Simulation summary

Task: estimate the Boltzmann transport at a constant relaxation time (r2SCAN's bands fitted to HSE06's, with spin-orbit coupling) result for orthorhombic BaAg2GeTe4 [I222].
Answer: Fermi surface complexity factor at 300 K for a hole concentration of 10²⁰ cm⁻³ 1.5

Q: What does Boltzmann transport at a constant relaxation time (r2SCAN's bands fitted to HSE06's, with spin-orbit coupling) give for zinc blende ZnPo?
A: The Fermi surface complexity factor at 300 K for a hole concentration of 10²⁰ cm⁻³ is 1.3.

Task: estimate the Boltzmann transport at a constant relaxation time (r2SCAN's bands fitted to HSE06's, with spin-orbit coupling) result for Sc2SeS [R3m].
Answer: Fermi surface complexity factor at 300 K for a hole concentration of 10²⁰ cm⁻³ 1.5